| formula | symmetry | case | functional | remark | result | expt. |
|---|---|---|---|---|---|---|
| Cs2FrI3Cl6 | C2/m, no. 12 | - | DFT (r2SCAN) | - | mean clamped-ion dielectric constant 3.216; orientationally averaged refractive index in the long-wavelength limit 1.793 | - |
| LiRb2AsF6 | Fm-3m, no. 225 | - | DFT (LDA) | - | mean clamped-ion dielectric constant 2.586; orientationally averaged refractive index in the long-wavelength limit 1.608; double refraction (ne − no) 0.000 | - |
| Zn4S2SeTe | Pm | +0.8% uniaxial strain along [100] | DFT (PBEsol) | doubtful | mean clamped-ion dielectric constant 7.152; orientationally averaged refractive index in the long-wavelength limit 2.674 | - |
| Ag3Fr2I2Br3 | C2/m, no. 12 | - | GAM | - | mean clamped-ion dielectric constant 3.777; orientationally averaged refractive index in the long-wavelength limit 1.943 | - |
| magnesium fluorosilicate | Fm-3m, no. 225 | - | N12 | - | mean clamped-ion dielectric constant 1.779; orientationally averaged refractive index in the long-wavelength limit 1.334; double refraction (ne − no) 0.000 | - |
| LuZnPO | R-3m | -2.4% uniaxial strain along [1-100] | DFT (PBEsol) | doubtful | mean clamped-ion dielectric constant 8.872; orientationally averaged refractive index in the long-wavelength limit 2.978 | - |
| Ti2Rh2BiAs | P-4m2 | - | DFT (r2SCAN) | doubtful | mean clamped-ion dielectric constant 18.88; orientationally averaged refractive index in the long-wavelength limit 4.345 | - |
| RbHgBiBr3Cl3 | P1 | - | DFT (PBEsol) | - | mean clamped-ion dielectric constant 3.549; orientationally averaged refractive index in the long-wavelength limit 1.884 | - |
| hexagonal zinc telluride | P6_3mc, no. 186 | +2.4% biaxial strain in the (10-10) plane | AM05+U | doubtful | mean clamped-ion dielectric constant 8.365; orientationally averaged refractive index in the long-wavelength limit 2.892 | unstrained ZnTe (F-43m): electronic permittivity 7.28 (300 K); unstrained ZnTe (zincblende, F-43m): refractive index 2.72 (at 2870 nm) |
| YLaO2F2 | P4mm, no. 99 | - | DFT (r2SCAN) | - | mean clamped-ion dielectric constant 3.311; orientationally averaged refractive index in the long-wavelength limit 1.820; double refraction (ne − no) -0.114 | - |
| TaSbO5 | P4/n, no. 85 | - | r2SCAN+D3(BJ)-ATM | - | mean clamped-ion dielectric constant 4.364; orientationally averaged refractive index in the long-wavelength limit 2.089; double refraction (ne − no) 0.022 | - |
| BaHOI | P63mc | - | PBEsol+D3(BJ) | - | mean clamped-ion dielectric constant 3.424; orientationally averaged refractive index in the long-wavelength limit 1.850; double refraction (ne − no) 0.021 | - |